First-principles data

Hf₂GeAs₃ (P4̄m2, #115)
functional: SevenNet-0 (machine-learned potential)
modulus of rigidity (Hill average): 28.44 GPa
Hill-averaged Young's modulus: 79.05 GPa
c11: 178.5 GPa
c12: 116.7 GPa
c13: 83.95 GPa
c33: 158.2 GPa

RbCuSe (P6₃/mmc, #194)
functional: DFT (PBEsol)
modulus of rigidity (Hill average): 23.99 GPa
Hill-averaged Young's modulus: 59.93 GPa
c11: 98.00 GPa
c12: 37.17 GPa
c13: 14.59 GPa

AgGaSe₂O₈ (C2/m, #12)
functional: MACE-MPA-0 (machine-learned potential)
modulus of rigidity (Hill average): 15.03 GPa
Hill-averaged Young's modulus: 40.21 GPa
polycrystalline Poisson's ratio ν (Hill average): 0.338
longitudinal sound speed in the polycrystalline material: 3.797 km s⁻¹
v_t (polycrystal): 1.880 km s⁻¹
Θ_D (elastic): 254.3 K

NiPdAgIn (Pmmm)
functional: MACE-MPA-0 (machine-learned potential)
modulus of rigidity (Hill average): 42.45 GPa
Hill-averaged Young's modulus: 113.3 GPa
polycrystalline Poisson's ratio ν (Hill average): 0.335
longitudinal sound speed in the polycrystalline material: 4.127 km s⁻¹
v_t (polycrystal): 2.057 km s⁻¹
Θ_D (elastic): 272.4 K

Ga₃InP₃Sb (Amm2, #38)
functional: DFT (PBEsol)
modulus of rigidity (Hill average): 39.99 GPa
Hill-averaged Young's modulus: 100.7 GPa
polycrystalline Poisson's ratio ν (Hill average): 0.259
empirical Vickers hardness estimate: 6.039 GPa
longitudinal sound speed in the polycrystalline material: 5.067 km s⁻¹

InAlGa₂PSb₃ (Cm, #8)
functional: DFT (PBEsol)
modulus of rigidity (Hill average): 29.60 GPa
Hill-averaged Young's modulus: 75.28 GPa
Γ-point frequency of the computational cell's topmost phonon branch: 360.8 cm⁻¹
energy of mixing ΔE_mix (reference states: InGa₃PSb₃ and InAl₃PSb₃, both in space group R3m): 2.024 meV/atom
polycrystalline Poisson's ratio ν (Hill average): 0.272
empirical Vickers hardness estimate: 4.470 GPa

La₃CAs (Pm3̄m, #221)
functional: PET-MAD-S 1.6 (machine-learned potential)
modulus of rigidity (Hill average): 36.79 GPa
Hill-averaged Young's modulus: 93.40 GPa
c11: 141.4 GPa
c12: 30.61 GPa
c44: 27.82 GPa
polycrystalline Poisson's ratio ν (Hill average): 0.270

YScPt₂Sb₂ (P4̄m2, #115)
functional: DFT (PBEsol)
modulus of rigidity (Hill average): 56.33 GPa
Hill-averaged Young's modulus: 145.7 GPa
Γ-point frequency of the computational cell's topmost phonon branch: 242.5 cm⁻¹
energy of mixing ΔE_mix (reference states: YPtSb and ScPtSb, both in space group F4̄3m): 10.12 meV/atom
polycrystalline Poisson's ratio ν (Hill average): 0.293
longitudinal sound speed in the polycrystalline material: 4.474 km s⁻¹

Ti₄Ag₃Hg (I4/mmm, #139)
functional: MACE-MPA-0 (machine-learned potential)
modulus of rigidity (Hill average): 37.60 GPa
Hill-averaged Young's modulus: 101.4 GPa
c11: 146.2 GPa
c12: 81.16 GPa
c13: 100.4 GPa
c33: 156.3 GPa

Mg₄ZnGa (I422, #97)
functional: PET-OMat-S (machine-learned potential)
modulus of rigidity (Hill average): 14.73 GPa
Hill-averaged Young's modulus: 40.05 GPa
c11: 61.53 GPa
c12: 38.52 GPa
c13: 39.19 GPa
c33: 73.84 GPa

InGaAl3N5 (R3m)
functional: PET-OMAD-S (machine-learned potential)
modulus of rigidity (Hill average): 91.85 GPa
Hill-averaged Young's modulus: 234.6 GPa
c11: 317.2 GPa
c12: 110.6 GPa
c13: 86.81 GPa
c33: 379.7 GPa

In₇N₂P₄As (R3m, #160)
functional: PET-OMat-S (machine-learned potential)
modulus of rigidity (Hill average): 29.57 GPa
Hill-averaged Young's modulus: 76.83 GPa
c11: 104.8 GPa
c12: 41.56 GPa
c13: 37.90 GPa
c33: 131.1 GPa